Calculated properties

BiI2LaO2 (space group P4mm)
functional: SevenNet-0+D3(BJ) (machine-learned potential)
elastic tensor component C44: 10.42 GPa
Poisson's ratio (Hill): 0.265

Co3Cu3Pt2 (space group P4mm)
functional: MACE-MPA-0 (machine-learned potential)
elastic tensor component C44: 102.0 GPa
Poisson's ratio (Hill): 0.304

CMo2NTi2 (space group I-4m2)
functional: PET-OMAD-S (machine-learned potential)
elastic tensor component C44: 88.03 GPa

NSTa (space group P4/nmm)
functional: r2SCAN
elastic tensor component C44: 58.33 GPa
Poisson's ratio (Hill): 0.341
aggregate compressional wave velocity V_P: 5.774 km s⁻¹
aggregate shear-wave velocity V_S: 2.837 km s⁻¹
Debye temperature from elastic wave velocities: 405.4 K